First-principles data

CoH6Na3 (#62) | r2SCAN+SOC | valence-band spin splitting: 0.00 meV | valence-band spin-splitting strength αv: 0.00 eV Å | spin splitting ΔCB: 0.00 meV | spin-splitting parameter α of the conduction band: 0.00 eV Å
Ga3Mg2Zn2 (#12) | r²SCAN | second-order elastic constant C11: 83.5 GPa | second-order elastic constant C12: 44.3 GPa | second-order elastic constant C13: 45.7 GPa | second-order elastic constant C22: 93.8 GPa | second-order elastic constant C23: 48.2 GPa | second-order elastic constant C33: 103 GPa
AgCrP2O7 (P21/c) | HSE06 | maximum absolute local magnetic moment on Cr (atomic-sphere integration): 2.44 μB
MnS2Sb (#166) | r²SCAN | total magnetic moment per atom: 1.0 Bohr magnetons per atom